DFT results

According to r2SCAN, interstitial H near the interface of SiO2 on 4H-SiC(1-100) (1.8 Å into the 4H-SiC from interface 2, bonded to 1 Si at charge +1, bonded to 1 Si at charge -1, Fermi level at the VBM of 4H-SiC, against H2 molecules) (remark: one site in one model; includes a wider rearrangement of the stack; involves a charge that breaks a bond of the interface's own; the defect moves or rebonds away from this site; not checked against measurements) has a formation energy (charge 0) of 1.05 eV and a formation energy (charge -1) of 2.71 eV.
At the optB88-vdW//rev-vdW-DF2 level, the SiHCl₂ adsorbate on a tetragonal WSi₂(112) slab with Si termination and a pre-existing Si adlayer of 14.5 atoms/nm² (in-plane cell area 1.24 nm²) (remark: the same calculation in rev-vdW-DF2 missed its lab check on clean surfaces; an adsorbed state may be short-lived; the search may have missed a lower arrangement of the layer) shows a formation energy (against HCl(g), SiH4(g) and H2(g)) of -2.79 eV and a change in adsorption energy from the clean surface (positive if weaker) of -0.03 eV.
According to optB88-vdW//rev-vdW-DF2, an atomic H adsorbate on the Si termination of NbSi₂(10-12) after preadsorption of SiCl to a surface density of 3.9 per nm² (in-plane cell area 1.53 nm²) (remark: the same calculation in rev-vdW-DF2 missed its lab check on clean surfaces) has a formation energy (against H2(g)) of -0.07 eV and a change in adsorption energy from the clean surface (positive if weaker) of 0.36 eV.
According to optB88-vdW//rev-vdW-DF2, SiH₃SiH₂* on Si-precovered Rh(211), 3.7 Si nm⁻² (in-plane cell area 1.07 nm²) (remark: the same calculation in rev-vdW-DF2 missed its lab check on clean surfaces; a bond is so stretched that an adsorbate may be little more than its pieces; a pose with a barely broken bond is lower; an adsorbed state may be short-lived) has a formation energy (against SiH4(g) and H2(g)) of -2.28 eV.
At the HISS level, near-interfacial oxygen vacancy in the HfO₂/GaN(0001) system (0.8 Å into the amorphous HfO2 from interface 1, the Ga face, (0001), of GaN against HfO2, at a site bonded to 1 Ga + 2 Hf, Fermi level at the VBM of GaN, against O2 molecules) (remark: one site in one model; not checked against measurements) shows a formation energy (charge -1) of 10.16 eV and a formation energy (charge -2) of 14.97 eV.
At the RPBE//rev-vdW-DF2 level, atomic C on Al–Co-terminated CoAl(110) in the presence of 6.6 adsorbed Al(CH₃) per nm² (in-plane cell area 0.91 nm²) (remark: the same calculation in rev-vdW-DF2 missed its lab check on clean surfaces) shows a formation energy (against CH4(g) and H2(g)) of 2.53 eV and a change in adsorption energy from the clean surface (positive if weaker) of 0.58 eV.
At the RPBE//rev-vdW-DF2 level, CH3CCH2 adsorbed on Si/Ti-terminated Ti5Si3(0001) (remark: the same calculation in rev-vdW-DF2 missed its lab check; the program warned about an electronic state; some starts fell apart, so it may be short-lived) shows a formation energy (against CH4(g) and H2(g)) of 2.47 eV.
According to HISS, O_i in the SiO₂/Si(001) interface region under +1.5% biaxial strain (5.1 Å into the amorphous SiO2 from interface 2, bonded to 1 O + 1 Si at charge 0, bonded to 2 Si at charge -2, Fermi level at the VBM of Si, against O2 molecules) (remark: one site in one model; not converged with the cell's size; its depth differs with its charge; not checked against measurements) has a formation energy (charge -2) of 2.79 eV.
According to r²SCAN+rVV10//rev-vdW-DF2, CHCHCH* on Al/Cu-terminated θ-CuAl₂(101) (remark: the same calculation in rev-vdW-DF2 missed its lab check; the surface itself rearranges) has a formation energy (against CH4(g) and H2(g)) of 4.04 eV.
According to rev-vdW-DF2, Ti(cyclo[CCHCHCHCH])Cl3 adsorbed on Si/Ti-terminated C54-TiSi2(131) (axes a < b < c) (remark: this method missed its lab check; an adsorbate's ring lies on the surface, and has nearly left its metal; close to its periodic image, so may depend on the cell's size; some starts fell apart, so it may be short-lived) has a formation energy (against Ti(s), CH4(g), HCl(g) and H2(g)) of -1.50 eV.
According to HSE06, an O vacancy near the interface of amorphous SiO2 on β-Ga2O3(-201) (6.1 Å into the β-Ga2O3 from interface 2, at a site bonded to 4 Ga, Fermi level at the VBM of β-Ga2O3, against O2 molecules) (remark: one site in one model; not converged with the cell's size; an unsure charge correction; not checked against measurements) has a formation energy (charge +2) of -1.73 eV.
At the r²SCAN+rVV10//rev-vdW-DF2 level, NH₂NH adsorbed on Ru(10-15) precovered with 2.4 Me-amd per nm² (1.69 nm² cell, Me-amd: N,N'-dimethylacetamidinate) (remark: the same calculation in rev-vdW-DF2 missed its lab check on clean surfaces) shows a formation energy (against NH3(g) and H2(g)) of 0.64 eV.
According to optB88-vdW//rev-vdW-DF2, an atomic H adsorbate on the Si termination of TaSi₂(10-12) after preadsorption of CH₃ to a surface density of 7.9 per nm² (in-plane cell area 1.53 nm²) (remark: the same calculation in rev-vdW-DF2 missed its lab check on clean surfaces; the surface itself rearranges; the layer has a lower arrangement that the search missed) has a formation energy (against H2(g)) of -0.68 eV and a change in adsorption energy from the clean surface (positive if weaker) of -0.36 eV.
At the r²SCAN+rVV10//rev-vdW-DF2 level, CHCHCHCCH* on Al-terminated NiAl(100) (remark: the same calculation in rev-vdW-DF2 missed its lab check) shows a formation energy (against CH4(g) and H2(g)) of 4.99 eV.
At the RPBE//rev-vdW-DF2 level, atomic Pt adsorbed on Si-terminated PtSi(011) (axes b < a < c) precovered with 10.1 Si per nm² (1.58 nm² cell) (remark: the same calculation in rev-vdW-DF2 missed its lab check on clean surfaces; the surface itself rearranges) shows a formation energy (against Pt(s)) of -1.16 eV and a change in adsorption energy from the clean surface (positive if weaker) of -1.57 eV.
At the optB88-vdW//rev-vdW-DF2 level, SiI₂N(CH₃)₂* on Si-terminated Mo₅Si₃(110) (remark: the same calculation in rev-vdW-DF2 missed its lab check; some starts fell apart, so it may be short-lived) shows a formation energy (against CH4(g), NH3(g), SiH4(g), HI(g) and H2(g)) of -1.76 eV.